formula & space group & method & result \\
\hline
thallium monoselenide & Pm-3m & LDA & N(E) within ~0.2 eV of E_F 0.763 states/eV per atom; average Fermi velocity 5.728 10⁵ m/s; structural energy difference relative to the I4/mcm form 146.3 meV atom⁻¹ \\
Pd₃In₃Sn₂ & R3m & GGA-PBE & N(E) within ~0.2 eV of E_F 0.395 states/eV per atom \\